| compound | case | method | remark | result |
|---|---|---|---|---|
| nitrogen substituting for oxygen in amorphous indium gallium oxide with In:Ga = 1:5 | at an O site with original Ga–O bond lengths of 1.80, 1.85 and 1.95 Å | HISS | a learned potential made the glass; not checked against measurements, and a related check on crystals missed; one site in one model | (+/−) defect level below the bottom of the conduction band 1.86 eV; (+/−) defect level above the top of the valence band 2.36 eV |
| initially clean Cu(110) after adsorption of 11.2 O atoms per nm² | periodic surface cell, 0.72 nm² in area | RPBE//r2SCAN+rVV10 | a rebuilt layer, which a real surface needn't reach; r2SCAN+rVV10 missed its lab check on level shifts; r2SCAN+rVV10's magnetism here may be an artefact | E_vac − EF 4.54 eV; work-function difference, modified minus unmodified surface 0.24 eV |
| heavily tantalum-doped β-Ga₂O₃ (C2/m) with dopants occupying 4.17% of the gallium sites (1.6×10²¹ atoms/cm³) | periodic neutral impurity centers, 6 O in the first coordination shell, pristine r2SCAN lattice vectors, non-SOC calculation | TASK on r2SCAN geometries | not checked against measurements; one dopant per cell can't show mixed charge states; dopant states pin the Fermi level, so the carrier count is an estimate | number of free electrons donated by each dopant atom 0.74 |
| tetragonal (P42/nmc) ZrO2 with Al on 12.5% of the cation sites, Ti on 6.25% of the cation sites and compensating vacancies on 3.12% of the O sites | stress-free, one quasi-random Zr26Al4Ti2O62 cell | HSE06 | not checked against measurements; the tetragonal cell is distorted, and is tetragonal only on average | short lattice constant of the pseudocubic cell 5.040 Å; bpc (apc ≤ bpc ≤ cpc) 5.057 Å; long-axis lattice parameter of the pseudocubic cell 5.237 Å |
| Cd interstitial in a-InGaZnO₄ | charge state q = +2, arithmetic mean over cells | DD-PBE0 on r2SCAN geometries | not checked against measurements; a learned potential made the glass; a lower path may be missing | diffusion barrier for 10 Å of travel starting at the global-minimum site 2.93 eV |
| α-quartz SiO₂(0001) with a geminal silanol density of 9.7 nm⁻² | intact adsorbed TaCl5, surface coverage 0.70 nm⁻² | r2SCAN on r2SCAN+rVV10 geometries | - | adsorbate-induced VL shift vs. the surface before adsorption 0.22 eV |
| Al_4 adsorbed on 4H-SiC(0001) precovered with 1 ML of H (one atop each topmost Si) | prior to any reaction with the substrate | PBEsol | the same calculation in r2SCAN+rVV10 missed its lab check; a larger cell may hold a lower, longer shape | energy of the heaped or upright form less the flat-lying form 0.41 eV |
| gas-phase reaction TiCl3(NSi2H6) → TiCl3 + NSi2H6 | NSi2H6: disilylamido | ωB97M-V//PBE0-D3(BJ) | not checked against measurements; unsure, as CCSD(T) disagrees | bond dissociation enthalpy, ΔH_298 345.4 kJ mol⁻¹; Gibbs free energy of reaction at 298 K and 1 bar 287 kJ mol⁻¹; Gibbs free energy of reaction at 500 K and 1 bar 248 kJ mol⁻¹; Gibbs free energy of reaction at 700 K and 1 bar 211 kJ mol⁻¹ |